r²SCAN+U run on AlVW2O8 [No. 13] finished: shear modulus = 105 GPa, Young's modulus = 272 GPa
DFT (r2SCAN) run on Ca3SnSe4 [No. 123] finished: density = 4.34 g/cm³, energy above competing phases = 21 meV/atom, cohesive energy = 4.29 eV/atom
r²SCAN+rVV10 run on Cs2PrF5 [No. 62] (remark: 4f moments left out) finished: net moment = 0.00 μB per atom
DFT (r2SCAN) run on Li3SbS4 [No. 31] finished: net moment = 0.00 μB per atom
r²SCAN+rVV10 run on ordered CdSn0.5Si0.5As2 [No. 82] finished: mean linear thermal expansion at 300 K in the full quasi-harmonic approximation by r2SCAN = 5.4 10⁻⁶/K, share of the positive part of the expansion at 300 K that modes with a negative Grüneisen parameter cancel, by r2SCAN = 24 %, lowest thermal expansion in any direction at 300 K by r2SCAN = 1.8 10⁻⁶/K, highest thermal expansion in any direction at 300 K by r2SCAN = 6.9 10⁻⁶/K
DFT (r2SCAN) run on In2S3 [R-3c], (01-12) surface (remark: on (01−12), C next to In, H to In and S) finished: barrier to splitting gaseous CH4 in r2SCAN = 1.53 eV, barrier to splitting adsorbed CH4 in r2SCAN = 1.62 eV, transition-state energy for splitting CH4 in r2SCAN = 1.53 eV
DFT (r2SCAN) run on Hf15Ti16CoAl16 [No. 164] finished: shear modulus = 74 GPa, Young's modulus = 182 GPa
HSEsol run on Mg15SnTe8S8 [No. 5], spin polarization neglected finished: calculated band gap = 2.10 eV
DFT (r2SCAN) run on zinc blende CoO [No. 216] finished: bulk modulus = 147 GPa [measured: CoO (NaCl type, Fm-3m): bulk modulus 185 GPa]
DFT (r2SCAN) run on DyPdCu4 (110) [No. 216] finished: work function = 3.95 eV
DFT (r2SCAN) run on Y2Re3Si5 [P4/mnc] finished: bulk modulus = 174 GPa
DFT (r2SCAN) run on Ti6AuSb [No. 200] (remark: the magnetic order is undecided) finished: net moment = 0.00 μB per atom
DFT (r2SCAN) run on Sr3Al8 [No. 71], N_i finished: change of the cell's net moment with one N atom added = 0.00 μB
r²SCAN+D4 run on Si8Se7S [P-1] finished: net moment = 0.00 μB per atom
DFT (r2SCAN) run on VSiO3 [No. 15] finished: elongation of the equilibrium shape = 1.34, flatness of the equilibrium shape = 1.06, share of the equilibrium shape on its main form of face = 33 %, mean surface energy of the equilibrium shape = 1.36 J/m², formation energy of a 5 nm particle = -2.587 eV per atom
G₀W₀@r²SCAN run on BiInTe [No. 62], start: r²SCAN finished: least direct gap by G0W0 from r2SCAN = 1.04 eV, excess of the least direct gap over the band gap by G0W0 from r2SCAN = 0.00 eV